DFT results

HSEsol run on trigonal In18RuMoReO36 (space group P3) finished: heat of formation = -1.6 eV/atom
hybrid DFT (HSE06) run on monoclinic Sc7ZrV7O29(CO3) (space group Cm) finished: heat of formation = -2.9 eV/atom
DFT (r2SCAN) run on monoclinic CaAlGeN3 (space group Cc) finished: shear modulus G = 50 GPa, Young modulus = 133 GPa
r2SCAN+U run on triclinic V7SiO20 (space group P-1) finished: mean atomic volume = 14 A^3/atom
DFT (r2SCAN) run on Au2In (space group I4/mmm) finished: density ρ = 14.50 g/cm^3, decomposition energy (negative if stable) = 11 meV atom⁻¹, cohesive energy per atom = 3.26 eV/atom, electronic density of states at the Fermi level N(E_F) = 0.30 per eV per atom
DFT (r2SCAN) run on MgTa2B6 (space group R-3m) finished: bulk modulus B = 267 GPa
DFT (r2SCAN) run on monoclinic V2Mo2O11 (space group Cc) finished: mean atomic volume = 13 A^3/atom
hybrid DFT (HSE06) run on orthorhombic BaPrAlO4 (space group P212121) (remark: 4f levels left out) finished: calculated E_g = 5.9 eV
r2SCAN+rVV10 run on monoclinic CsScHf3N5 (001) surface (space group C2/m) finished: electron work function = 2.4 eV
r2SCAN+rVV10 run on hexagonal K2La5In2Te6 (space group P63mc) finished: bulk modulus B = 39 GPa
DFT-PBEsol run on tetragonal TaW2Pd (space group P4/nmm), compare: mixture finished: volume V from the PBE functional revised for solids (PBEsol) = 15.83 A^3/atom, E_f (PBEsol) = -0.200 eV/atom
DFT (r2SCAN) run on rhombohedral RbLuO2 (space group R-3m) finished: ε_elec from r2SCAN = 3.54